According to MACE-MPA-0 (machine-learned potential), Nb2 Pt1 Ta3 (space group Cmmm) has a cell volume per atom of 17.7 Å^3/atom. According to EAM (force field), Co1 Ni1 Ti4 (space group Cmmm) has a cell volume per atom of 15.4 Å^3/atom.